Compound	Case	Method	Remark	Result
Th segregant at the Σ11 (113)[1-10] STGB in fcc Ir	substitutional at the most open Ir site, one solute per 0.86 nm²	r²SCAN	this method missed its lab check	E_seg vs. substitutional solute in bulk Ir (E_seg < 0: segregation favored) -1.18 eV
Th at the coincidence interface of Ir(111) with N-terminated TiN(111)	one solute atom per 1.02 nm², matched at 16:13 surface cells, rotated by 13.9°, TiN strained by 0.8% and 0.8%	PBEsol	not checked against measurements; an idealized interface, with no sites tried inside the TiN	segregation energy at the most stable site, relative to a substitutional site in bulk Ir (negative = favorable segregation) -5.34 eV